PET-OMat-S (machine-learned potential) predicts that CdHgMn2S4 (space group P3m1) (remark: not the ground state) has a compression modulus of 56 GPa. GFN1-xTB (tight binding) gives tetragonal ordered Sn0.125Si0.375Ge0.5 (space group P-4m2, No. 115) an average volume per atom of 24.2 Å^3/atom.